DFT results

Sc5Li3S8 (space group R-3m) by anisotropic Eliashberg theory in r²SCAN → superconducting temperature by anisotropic Eliashberg theory in r2SCAN 0.0 K
SrCoGa4 (space group Pmma) by DFT (PBEsol) → formation energy -0.41 eV per atom
NbTiB4 (space group P6/mmm) by r2SCAN meta-GGA → product of λ and the phonons' mean square energy in r2SCAN, with any correction for spin-orbit coupling 948 meV², logarithmic mean energy of the phonons that couple in r2SCAN, with any correction for spin-orbit coupling 43.6 meV, thermodynamic critical field at 0 K 0 mT
Ga2ZnGeN4 (space group I-42m) by r²SCAN with independent particles and HSE06's gap, at 589 nm → birefringence at 589 nm, if that lies below the direct gap 0.003, refractive index at 589 nm, if that lies below the direct gap 2.30
InSe2 (space group P2_1/c) by AMSET without the carriers' screening of phonons (r²SCAN's bands fitted to HSE06's, with spin-orbit coupling) → mobility of electrons at 600 K by AMSET 82 cm²/(V s), peak power factor with electrons at 600 K by AMSET 8.5 μW/(cm K²), Seebeck coefficient with 10¹⁹ electrons per cm³ at 600 K by AMSET -227 μV/K, peak figure of merit with electrons at 600 K for an assumed lattice 0.30, mobility of electrons at 600 K by AMSET along the second-best axis 92 cm²/(V s), rate at which polar phonons scatter electrons in the pure crystal at 600 K 81.1 per ps
SnCs2Se3 (space group C2/m), (010) surface by r²SCAN+rVV10 → surface energy 0.20 J/m²
VAlCe2O6 (space group P2_1/c) by r²SCAN+U (remark: the magnetic order is undecided) → magnetic moment 0.40 μB per atom
stranskiite (CuZn2As2O8) by r²SCAN+U → highest vibration at Γ, without the longitudinal shift 870 cm⁻¹, share of the strongest infrared line in the strength of all 18 %, strength of the strongest infrared line 1206 km/mol per formula unit, strength per volume of all the infrared lines 42.35 km/mol per Å³, frequency of the strongest infrared line 777 cm⁻¹
LiHgCl3 (space group Pnma) by r²SCAN+rVV10 → formation energy -1.29 eV per atom
FeCo3Al2 (space group P-3m1) by r²SCAN, with independent particles → film's extinction coefficient k at 365 nm 2.68, film's refractive index n at 365 nm 2.27
SnNa4 (space group I4/m) by Eliashberg theory (on r²SCAN's linear response, with PBEsol's spin-orbit correction) → Sommerfeld coefficient γ in r2SCAN, with any correction for spin-orbit coupling 2.43 mJ/(mol K²), superconducting temperature by anisotropic Eliashberg theory in r2SCAN, with any correction for spin-orbit coupling 0.0 K, electron-phonon coupling λ in r2SCAN, with any correction for spin-orbit coupling 0.12, superconducting temperature by isotropic Eliashberg theory in r2SCAN, with any correction for spin-orbit coupling 0.0 K, product of λ and the phonons' mean square energy 24.8 meV², logarithmic mean energy of the phonons that couple in r2SCAN, with any correction for spin-orbit coupling 10.1 meV
RhPd2Te2 (space group Ibam) by r²SCAN+rVV10 → magnetic moment 0.00 μB per atom
Sn3Zr5O (space group P6_3/mcm) by phonons alone in r²SCAN, at 300 K → mean free path of electrons at 300 K in r2SCAN 3.8 nm
L10 MnIr (space group P4/mmm) by DFT (PBEsol) → largest spin polarisation along any direction of a current that phonons alone scatter 0.00 %, size of the mean spin polarisation of a current that phonons alone scatter 0.00 %, phonon-limited resistivity at 300 K along the best direction 8.65 μΩ cm
RhCu2Ga7 (space group P4/mnc), (110) surface by r2SCAN meta-GGA → work function 4.23 eV
MoTi5N6 (space group C2/m) by r2SCAN meta-GGA → shear modulus 180 GPa, Young's modulus 451 GPa
In2La5 (space group Ibam) by r²SCAN+rVV10 (remark: the magnetic order is undecided) → largest atomic moment 0.13 μB, magnetisation 0.01 T, size of the spin polarisation at Fermi level 4 %, lead of parallel spins over the best other order 2 meV per magnetic atom
YSb3S6 (space group P2_1/m) by HSE06 with spin-orbit coupling → theoretical band gap 1.49 eV
B4C (space group Cm) by DD-RSH-CAM → theoretical band gap 4.04 eV; vs experimental value: B4C (rhombohedral, R-3m): band gap = 2.1 eV (298 K, listed as direct)
ZnCuAgSiTe4 (space group I-4) by HSE06 hybrid DFT → theoretical band gap 1.60 eV
antiperovskite Li3OBr by r2SCAN meta-GGA → formation energy -1.85 eV per atom
SrLaNiRuO6 (space group Pc), j: 0.93, double counting: following, bands: r2scan, kelvin: 600, wavelength: 633 by r²SCAN+DMFT at 600 K with J = 0.93 eV and no U on the anions → paramagnet's gap in DMFT's optics 1.2 eV, reflectance at 633 nm by DMFT 18 %, absorption coefficient at 633 nm by DMFT 3.7 per μm, photon energy at which an insulator's absorption reaches 5 per μm by DMFT 1.4 eV, solar absorptance of an insulator's 200 nm film by DMFT 50 %
Nb6GeC3 (space group P2_1/m) by r2SCAN meta-GGA → bulk modulus 196 GPa
SnAgF6 (space group P-1) by Boltzmann equation in r²SCAN → share of the lattice thermal conductivity that is tunnelling between modes at 300 K by the Boltzmann equation in r2SCAN 12.00 %, mean width of the phonons, as a share of their frequency, at 300 K by the Boltzmann equation in r2SCAN 5.00 %